According to r²SCAN+rVV10, the (001) surface of tetragonal ordered Hg₀.₂₅Zn₃.₇₅Ga₀.₅Al₀.₅S₄Cl₃ (No. 81) has a semilocal ionisation energy of 8.52 eV and a semilocal electron affinity of 6.37 eV.
According to r²SCAN, the (001) surface of tetragonal InBrF₂ (No. 136) has a semilocal ionisation energy of 8.02 eV and a semilocal electron affinity of 5.78 eV.